Computed values

monoclinic TiHfZrGeO8 in #6
functional: DFT-PBEsol
E_f: -2.9 eV per atom

BaSrZrTiO6 in F-43m
functional: rigid-ion Morse (force field)
polycrystalline shear modulus in the Voigt-Reuss-Hill approximation: 90.66 GPa
Young's modulus (Voigt–Reuss–Hill average): 231.2 GPa
frequency of the highest optical mode at Γ in the computed cell: 890.1 cm-1
Poisson's ratio from the Hill-averaged bulk and shear moduli: 0.275
longitudinal wave velocity of the polycrystalline aggregate: 7.166 km s⁻¹
transverse sound velocity vt of the polycrystalline aggregate: 3.993 km s⁻¹

monoclinic Ge2BiSbTe5 (010) in #8, 12.1 Å thick
functional: DFT-r2SCAN
valence band maximum below the vacuum level: 4.7 eV

cubic Ni3Si in #221, Sn_Si, 1/8 substitution
functional: DFT-PBE
remark: doubtful
mean density of states in a window of roughly ±0.4 eV centred on EF: 0.561 states/eV per atom